Simulation summary

Calculations on the etch step (*CH2)SiF2(CH3) + HF(g) + NH3(g) → *CH3 + NH3(g) + SiF3(CH3)(g) (HF breaking the last Si-C back bond, with NH3 as the proton's relay) on α-cristobalite SiO2(101) with 4.9 single silanols per nm² (1.63 nm² cell) with RPBE//r²SCAN+rVV10 (remark: not checked against measurements; a lower adsorbed state, with the proton already passed, may exist) yield a co-adsorption energy of both molecules before reaction (negative if bound) of -0.89 eV.